DFT results

Task: estimate the r2SCAN+rVV10 result for a free-standing (011) slab of monoclinic (P21/c) Hf0.5Zr0.5O2 with 8 cation layers (alternating Hf and Zr planes, in-plane lattice parameters relaxed, as-cut areas used, clean surfaces) (remark: not checked against measurements).
Answer: CN_eff (cation layer 1 from the surface, two-face average) 5.3, CN_eff (cation layer 2 from the surface, two-face average) 6.35, CN_eff (cation layer 3 from the surface, two-face average) 6.8 and CN_eff (cation layer 4 from the surface, two-face average) 6.8

Task: estimate the r2SCAN+rVV10 result for a free-standing (001) slab of monoclinic (P21/c) HfO2 with 6 cation layers (26 Å² surface cell, 1 O swapped for NH on each of the top and bottom faces) (remark: not checked against measurements).
Answer: CN_eff (cation layer 1 from the surface, two-face average) 5.0, CN_eff (cation layer 2 from the surface, two-face average) 6.4 and CN_eff (cation layer 3 from the surface, two-face average) 6.6

Q: What does r2SCAN+rVV10 give for an unsupported (101) nanosheet comprising 8 cationic layers of orthorhombic Pca21-ZrO2 (c as polar axis, F⁻ bound to the positive polar surface and F on O sites of the negative one, areal density 2 per 37 Å² each) (remark: not checked against measurements)?
A: The effective coordination number CN_eff for cation plane 1, starting from the surface with positive polarization charge is 4.8, the effective coordination number CN_eff for cation plane 2, starting from the surface with positive polarization charge is 6.5, the effective coordination number CN_eff for cation plane 3, starting from the surface with positive polarization charge is 6.9, the effective coordination number CN_eff for cation plane 4, starting from the surface with positive polarization charge is 6.8, the effective coordination number CN_eff for cation plane 5, starting from the surface with positive polarization charge is 6.7 and the effective coordination number CN_eff for cation plane 6, starting from the surface with positive polarization charge is 6.8.